Within r2SCAN, ScCu4Si2 (space group R-3m) is found to have a dip position in the reflection spectrum of 520 nm and a reflectance at the dip of 31 %. Within r2SCAN, Ni5GeSb (space group P4/mmm, tetragonal) is found to have a dip position in the reflection spectrum of 440 nm and a reflectance at the dip of 41 %. SnPd2Ca (space group P63/mmc, hexagonal) was studied in r2SCAN, where its dip position in the reflection spectrum equals 420 nm and its reflectance at the dip equals 31 %. Within r2SCAN, Ca2SrGeN (space group P4/mmm, tetragonal) is found to have a dip position in the reflection spectrum of 620 nm and a reflectance at the dip of 13 %.